When CaLaCuFeO5 [P4mm] is calculated with r²SCAN+U, the highest magnetic moment on any atom is 3.72 μB, the magnetic polarization J is 0.00 T and the E(lowest non-FM order) − E(FM) is -142 meV per magnetic atom.
We ran r2SCAN on YFeSiH [P4/nmm] and found that its highest magnetic moment on any atom is 2.35 μB, its magnetic polarization J is 0.00 T, its absolute spin polarisation at the Fermi level is 0.00 % and its E(lowest non-FM order) − E(FM) is -36 meV per magnetic atom.